Simulation summary

| crystal | symmetry | method | theoretical energy gap [eV] |
|---|---|---|---|
| Bi7AlTi16O44 | P1 | r2SCANh | 3.49 |
| Mg2Pd5Bi | Pbam | r²SCAN | 0.00 |